Computed values

Formula	Symmetry	Case	Method	Result
NaIBr<sub>2</sub> (11-20) surface	P6<sub>3</sub>/mmc	4.6 Å thick	PBEsol	computed energy band gap 1.97 eV
YGe<sub>2</sub>TaO<sub>8</sub>	I-4m2	Zr replacing Y, 1 out of 4	B3PW91	computed maximum bandgap in the neighbourhood of the Fermi energy 5.199 eV; computed gap between the highest occupied and lowest unoccupied levels 0.000 eV
MnPdNiGa	I-4m2	-	PBEsol+DMFT	largest persistent d-electron local moment in the paramagnet 3.687 μ_B; largest unscreened (instantaneous) d-shell local moment 3.812 μ_B
InGa<sub>4</sub>As<sub>5</sub>	I-4m2	-	HSE06	a 4.076 angstrom; unit-cell parameter c 28.89 angstrom; density 5.317 g cm⁻³; mean nearest-neighbour distance 2.484 angstrom; shortest nearest-neighbor distance 2.467 angstrom
MnAsSe<sub>2</sub>S<sub>2</sub>	P-1	-	LDA	magnetization M 0.36 μB/atom
CoRuP<sub>2</sub> (001) surface	P2<sub>1</sub>/m	17.3 Å thick	PBEsol	surface energy σ 1.88 J m-2
TiAuAl	-	film with its surfaces parallel to the (11-20) planes, thickness ~11 Å, In replacing the outermost Al atoms	PBEsol	mean nearest-neighbour distance 2.645 angstrom; out-of-plane distance between the outermost atoms 9.646 angstrom; d<sub>NN</sub> between a substituted site and the rest of the film 2.763 angstrom
MgCd<sub>3</sub>S<sub>2</sub>Se<sub>2</sub>	Amm2	neutral vacant S site (next to 2 Cd and 2 Mg), cell size N<sub>atoms</sub> = 32	PBEsol	computed maximum bandgap in the neighbourhood of the Fermi energy 1.531 eV; computed gap between the highest occupied and lowest unoccupied levels 1.531 eV